{"formula": "MgRhGe", "sg": "P4/nmm, No. 129", "xc": "DFT-r2SCAN", "ρ_ph(300 K) along the best-conducting direction (r2SCAN) [μΩ-cm]": 24.51, "maximum-to-minimum directional resistivity ratio from the r²SCAN functional": 1.12, "Ziman resistivity ρ_e-ph at T = 77 K (r²SCAN) [μΩ-cm]": 4.37, "r2SCAN phonon-limited TCR at 300 K [% per K]": 0.357, "electron transport lifetime τ_tr at 300 K (Drude model, r2SCAN) [fs]": 8.8, "Drude plasma frequency calculated with r2SCAN [eV]": 4.68}